{"compound": "Ba2MoO4", "space_group": "I4/mmm", "system": "(001) surface, 13.5 Å film", "method": "CHGNet 0.3.0 (machine-learned potential)", "surface energy [J/m²]": 0.24}
{"compound": "Cd6SSe5", "space_group": "P31m", "system": "(10-10) surface, 6.4 Å film", "method": "SevenNet-0+D3(BJ) (machine-learned potential)", "surface energy [J/m²]": 0.44}
{"compound": "BeAg2I4(101) slab", "space_group": "I-42m, No. 121", "system": "16.7 Å thick layer", "method": "DFT (LDA)", "remark": "doubtful: it includes the strain energy of another functional's geometry", "surface energy [J/m²]": 0.14}
{"compound": "Ir3RhIn4(100) slab", "space_group": "I4/mmm, No. 139", "system": "9.1 Å thick layer", "method": "MACE-MPA-0 (machine-learned potential)", "surface energy [J/m²]": 1.08}
{"compound": "BaSr3S4", "space_group": "P4/mmm", "system": "(110) surface, 12.2 Å film", "method": "DFT (r2SCAN)", "surface energy [J/m²]": 0.40}
{"compound": "TiNb2Zn6(10-10) slab", "space_group": "P6/mmm, No. 191", "system": "12.6 Å thick layer", "method": "PET-OMat-S (machine-learned potential)", "surface energy [J/m²]": 1.44}
{"compound": "Ca2BiF", "space_group": "P21/c", "system": "(100) surface, 8.8 Å film", "method": "DFT (PBEsol)", "surface energy [J/m²]": 0.49}
{"compound": "Cs3RbK2Sb2(11-20) slab", "space_group": "P3m1, No. 156", "system": "6.1 Å thick layer", "method": "DFT (r2SCAN)", "surface energy [J/m²]": 0.18}
{"compound": "LiBi3O4At2(110) slab", "space_group": "Amm2, No. 38", "system": "5.9 Å thick layer", "method": "DFT (r2SCAN)", "surface energy [J/m²]": 0.48}
{"compound": "YInSn(11-20) slab", "space_group": "P3m1, No. 156", "system": "11.4 Å thick layer", "method": "vdW-DF-cx", "remark": "doubtful: it includes the strain energy of another functional's geometry", "surface energy [J/m²]": 0.75}
{"compound": "LaSO(110) slab", "space_group": "Cmce, No. 64", "system": "10.7 Å thick layer", "method": "DFT (PBEsol)", "surface energy [J/m²]": 0.97}
{"compound": "Co4Pt4Ni(100) slab", "space_group": "I4/mmm, No. 139", "system": "7.9 Å thick layer", "method": "DFT (PBEsol)", "surface energy [J/m²]": 2.54}